First-principles data

wurtzite-structure ZnO with 8.33% cation-site occupancy by scandium and 4.17% charge-compensating metal-site vacancies, unstressed single-domain crystal, disorder represented by a single Zn42Sc4O48 quasirandom cell; DFT-PBEsol (remark: not checked against measurements); piezoelectric stress constant e31 -0.39 C m⁻²; piezoelectric stress constant e15 -0.39 C m⁻²; piezoelectric modulus e31,f of a laterally clamped film -2.72 C m⁻²
polar orthorhombic (Pca21) Hf0.5Zr0.5O2 with Sc on 6.25% of the cation sites and P on 6.25% of the cation sites, stress-free, one quasi-random Hf14Zr14Sc2P2O64 cell, single domain, axis 1 the long one and 3 along the polarization as counted from fluorite; DFT (LDA) (remark: not checked against measurements; linear only in small strains); piezoelectric stress constant e31 -0.48 C m⁻²; piezoelectric stress constant e32 -1.35 C m⁻²; piezoelectric stress constant e15 0.19 C m⁻²; piezoelectric stress constant e24 0.81 C m⁻²
polar orthorhombic (Pca21) ZrO2 with Y on 6.25% of the cation sites and V on 6.25% of the cation sites, fully relaxed, one Zr28Y2V2O64 special quasirandom structure (SQS), single-domain, x_1 along the long axis and x_3 along P, with P referenced to fluorite; DFT-PBEsol (remark: not checked against measurements); piezoelectric stress constant e31 -1.46 C m⁻²; piezoelectric stress constant e32 -1.87 C m⁻²; piezoelectric stress constant e15 0.44 C m⁻²; piezoelectric stress constant e24 0.85 C m⁻²